DFT results

EuMn2P2 (P-3m1) by r2SCAN meta-GGA -> magnitude of the Mn quadrupole coupling constant 13.1 MHz, Mn NQR frequency ν_NQR (highest line) 3.93 MHz, principal EFG component Vzz at the P site -1.11 ×10²¹ V/m², η of the EFG at P 0.00
ScMgAl2 (P4/mmm) by r2SCAN meta-GGA -> magnitude of the Mg quadrupole coupling constant 2.26 MHz, Mg NQR frequency ν_NQR (highest line) 0.678 MHz, principal EFG component Vzz at the Al site 1.82 ×10²¹ V/m², η of the EFG at Al 0.78, magnitude of the Al quadrupole coupling constant 6.45 MHz, Al NQR frequency ν_NQR (highest line) 1.77 MHz